| Compound | Symmetry | System | Method | Lattice thermal conductivity along c at 300 K by the Boltzmann equation in r2SCAN [W/(m K)] |
|---|---|---|---|---|
| Cu3TaTe4 | P-43m | temperature: 300 | DFT (r2SCAN) | 4.42 |